Calculated properties

When a neutral Pd-on-Hf antisite in HfTaPd6 (space group P63/mmc) (32-atom cell) is calculated with r2SCAN, the mean outward NN displacement Δr around the defect is 0.005 Å and the largest host-atom relaxation distance is 0.104 Å.
We ran r2SCAN on a neutral vacancy on the Sb sublattice (V$_{\mathrm{Sb}}$) in cesium rubidium copper antimonide Cs$_3$Rb$_2$CuSb$_2$ (space group R-3m, rhombohedral) (supercell of 32 atoms) and found that its mean outward NN displacement Δr around the defect is 0.120 Å and its largest host-atom relaxation distance is 0.295 Å.
When a neutral K vacancy in CsK2ScP2O8 (space group P-3m1) (28-atom cell) is calculated with r2SCAN, the mean outward NN displacement Δr around the defect is 0.031 Å and the largest host-atom relaxation distance is 0.156 Å.
When a neutral Au vacancy in RuAuZn2 (space group P4/mmm) (32-atom cell) is calculated with r2SCAN, the mean outward NN displacement Δr around the defect is -0.065 Å and the largest host-atom relaxation distance is 0.116 Å.
We ran r2SCAN on neutral Sb on the Al site (Sb$_{\mathrm{Al}}$) (next to 3 As and 1 Sb) in ordered Ga$_{0.5}$Al$_{0.5}$As$_{0.5}$Sb$_{0.5}$ (space group R3m, rhombohedral) (supercell of 32 atoms) and found that its mean outward NN displacement Δr around the defect is 0.208 Å and its largest host-atom relaxation distance is 0.266 Å.
When neutral Ir on the Co site (Ir$_{\mathrm{Co}}$) (next to 6 Co and 6 Ir) in Ir$_3$Co$_5$ intermetallic (space group I4/mmm, tetragonal) (supercell of 32 atoms) is calculated with r2SCAN, the mean outward NN displacement Δr around the defect is 0.030 Å and the largest host-atom relaxation distance is 0.047 Å.
We ran rVV10 on neutral Hf on the Si site (Hf$_{\mathrm{Si}}$) in HfO$_6$SiSn$_2$ (space group R3, rhombohedral) (supercell of 40 atoms) and found that its mean outward NN displacement Δr around the defect is 0.252 Å and its largest host-atom relaxation distance is 0.272 Å.
We ran r2SCAN on a neutral Rh-on-Pt antisite in Rh5Pt (space group P-62m) (36-atom cell) and found that its mean outward NN displacement Δr around the defect is -0.020 Å and its largest host-atom relaxation distance is 0.021 Å.
When a neutral vacancy on the Pd sublattice (V$_{\mathrm{Pd}}$) in strontium palladium fluoride SrPdF$_6$ (space group R-3, rhombohedral) (supercell of 32 atoms) is calculated with r2SCAN, the mean outward NN displacement Δr around the defect is -0.007 Å and the largest host-atom relaxation distance is 0.688 Å.
We ran r2SCAN on a neutral vacancy on the B sublattice (V$_{\mathrm{B}}$) in B$_2$CaNbO$_6$ (space group R-3, rhombohedral) (supercell of 40 atoms) and found that its mean outward NN displacement Δr around the defect is 0.333 Å and its largest host-atom relaxation distance is 0.357 Å.
We ran r2SCAN+D3(BJ) on a neutral vacancy on the Se sublattice (V$_{\mathrm{Se}}$) (site 7 of 7) in Hf$_3$S$_3$Se$_7$Ta$_2$ (space group P3m1, trigonal) (supercell of 45 atoms) and found that its mean outward NN displacement Δr around the defect is 0.238 Å and its largest host-atom relaxation distance is 0.257 Å.
When neutral Mg on the Rh site (Mg$_{\mathrm{Rh}}$) in MgZrRhIn intermetallic (space group F-43m, cubic) (supercell of 32 atoms) is calculated with r2SCAN, the mean outward NN displacement Δr around the defect is 0.048 Å and the largest host-atom relaxation distance is 0.068 Å.
When neutral Co on the Ti site (Co$_{\mathrm{Ti}}$) in Al$_2$CoCrPt$_2$Ti$_2$ (space group P-4m2, tetragonal) (supercell of 32 atoms) is calculated with PBEsol, the mean outward NN displacement Δr around the defect is -0.043 Å and the largest host-atom relaxation distance is 0.110 Å.
We ran r2SCAN on neutral Ir on the Sc site (Ir$_{\mathrm{Sc}}$) in scandium iridium chromium oxide Sc$_2$IrCrO$_8$ (space group Cmmm, orthorhombic) (supercell of 24 atoms) and found that its mean outward NN displacement Δr around the defect is -0.097 Å and its largest host-atom relaxation distance is 0.115 Å.
When neutral Sn on the Ge site (Sn$_{\mathrm{Ge}}$) (site 3 of 3) in ordered Sn$_{0.0625}$Ge$_{0.1875}$Si$_{0.75}$ (space group Cm, monoclinic) (supercell of 48 atoms) is calculated with r2SCAN, the mean outward NN displacement Δr around the defect is 0.136 Å and the largest host-atom relaxation distance is 0.145 Å.
We ran r2SCAN on a neutral Ca vacancy (site 1 of 2) in Ca3MgIn12 (space group P4/mmm) (32-atom cell) and found that its mean outward NN displacement Δr around the defect is -0.108 Å and its largest host-atom relaxation distance is 0.164 Å.